Crystal & Symmetry & System & Theory & Theoretical E$_g$ [eV] \\
\hline
triclinic C$_{12}$H$_{14}$Cl$_2$N$_2$O$_8$ & P$\bar{1}$, triclinic & at 4.5 GPa & GW (G0W0@r2SCAN) & 5.98 \\